Computed values

Li6FeCl8 (lithium iron chloride) in I4/mmm
functional: r2SCAN+U and HSE06
electronic contribution to the dielectric constant: 2.90
ionic contribution to the dielectric constant: 7.79
refractive index (RI): 1.70
optical birefringence: 0.003
reflectance R (hν < Eg): 0.067
electronic contribution to the polarizability: 24.9 Å³ per formula unit

Ni2MnPtO8 (nickel manganese platinum oxide) in P2/m, at a temperature of 300 K
functional: r2SCAN+U
phonon frequency at 50% of cumulative κ_lat (grain size 100 nm): 115 cm^-1
phonon frequency at 90% of cumulative κ_lat (grain size 100 nm): 271 cm^-1